Simulation summary

| compound | space group | theory | remark | maximum zone-center phonon frequency (no LO-TO splitting) [cm^-1] |
|---|---|---|---|---|
| LaCoCuSi2 | I-4m2 | PET-OMat-S (machine-learned potential) | without LO-TO splitting | 332 |